First-principles data

When an O atom (bonded to 3 Zr at 2.03 to 2.19 Å; 2.3 Å from the defect's centre; 1.5 Å into the amorphous ZrO2 from the interface) at an O vacancy (charge 0; 0.1 Å into the amorphous Al2O3 from the interface) in a stack of a-ZrO$_{2}$/a-Al$_{2}$O$_{3}$ stack is calculated with HSE06 ΔSCF (remark: atoms' shifts narrowly missed their lab check; one small model of the interface), the ΔBE (O 1s, same atom, with defect minus without) is 0.15 eV.
We ran LAK on r²SCAN geometries on an O atom (bonded to 4 In at 2.10 to 2.27 Å) in amorphous oxide of In and Ga in the atomic ratio 2:1 (defect-free quenched configuration #8) (remark: such values missed their lab check; a learned potential made the glass) and found that its ¹⁷O QCC (C_Q) is -1.59 MHz.
When Au solute at the Σ13 (320)/[001] symmetrical tilt grain boundary of fcc Cu (solute swapped for a Cu atom 1.3 Å from the plane of the boundary, one per 0.69 nm² of boundary area) is calculated with r²SCAN (remark: this method missed its lab check), the solute segregation energy, referenced to a substitutional site in bulk Cu (negative values favour segregation) is -0.20 eV.
When aqueous Si-Ge scission with HF$_{2}$⁻ as the etching species (SiF$_{3}$-Ge(GeH$_{3}$)$_{3}$ cluster for SiGe) (3 additional explicit water molecules, 1 M etchant, associative mechanism) is calculated with PBE0-D3(BJ)/SMD//B3LYP-D4 (remark: this method missed its lab check; the change with temperature is unreliable; rough, as its top isn't a saddle; ωB97M-V's barriers for Ge and SiGe are far above those from measured etch rates), the log10 of the Eyring rate constant per bond (s⁻¹) at 80 °C and 1 M etchant is 6.1.